Calculated properties

SiO2 on 4H-SiC(0001) and (000-1), Si atom (bonded to 3 O at 1.58 to 1.59 Å and 1 F at 1.69 Å; bonded to the added F; 2.6 Å into the amorphous SiO2 from the interface at the Si face (0001) of 4H-SiC) at an O vacancy with added F (charge +1; 0.9 Å into the amorphous SiO2 from the interface at the Si face (0001) of 4H-SiC) in a stack
functional: HSE06 ΔSCF
remark: atoms' shifts narrowly missed their lab check; one small model of the interface; the frozen core made Si's shifts 12% too large in test molecules; includes this model's interface dipole
shift in the silicon 2p core-electron binding energy from its mean inside the pristine 4H-SiC: 4.17 eV

Si(OH)3-OGe(OH)3 + H2F3⁻ reaction (aqueous, Si-O cleavage, SiGe oxide cluster model), 3 further explicit waters, etchant at 1 mol/L, associative path
functional: B3LYP-D4/C-PCM
remark: this method missed its lab check
free energy rise between the two structures that determine the ωB97M-V barrier (25 °C): 55.5 kJ/mol